Computed values

| compound | system | functional | remark | z_max(molecules) − z_max(uncoated surface), excluding H atoms [angstrom] |
|---|---|---|---|---|
| bare Cu(100) substrate | ordered monolayer of the alcohol C8H18O (R-OH → RO* + ½ H2, R = octyl), coverage 4.51 molecules nm⁻², 2 per surface cell | rev-vdW-DF2 | this kind of calculation missed its lab check | 9.5 |